Calculated properties

tetragonal Al9NiRu2Ti4 in P4mm, tetragonal was studied in r2SCAN meta-GGA, where its lattice constant a equals 3.899 Å and its lattice constant c equals 15.52 Å.

A neutral selenium vacancy defect (next to 2 Ti and 1 Zr) in a sheet of Se8Ti3Zr (36-atom cell) was studied in SCAN+rVV10, where its work function equals 5.17 eV.

tetragonal AlMo2Nb4Ta in P4/mmm, tetragonal was studied in r2SCAN meta-GGA, where its density equals 9.349 g/cm³, its mean distance to the nearest neighbour equals 2.806 Å, its mean distance from Al to its 8 nearest neighbours equals 2.826 Å and its mean distance from Ta to its 8 nearest neighbours equals 2.800 Å.

Tantalum on the niobium site in tetragonal Na2NbO4Tl in I-42m, tetragonal (1 in 4) was studied in mBJ, where its calculated widest gap near the Fermi level equals 4.685 eV and its calculated gap between filled and empty levels equals 4.685 eV.

A (11-20)-oriented surface of rhombohedral AlCaGaIr in R3m, rhombohedral (12.8 Å film) was studied in DFT (PBEsol), where its surface energy equals 1.35 J/m².

tetragonal Al4CuNiPt4Ru6 in I4/mmm, tetragonal was studied in vdW-DF2, where its density of states within about 0.4 eV of the Fermi level equals 0.914 states/eV per atom.

A (110)-oriented surface of cubic AlMoNiTa in F-43m, cubic (4.3 Å film) was studied in HISS (remark: doubtful: it includes the strain energy of another functional's geometry), where its surface energy equals 2.34 J/m².

A (11-20)-oriented surface of rhombohedral Cd5S3Te2 in R3m, rhombohedral (6.4 Å film) was studied in optPBE-vdW, where its electron affinity equals 4.27 eV.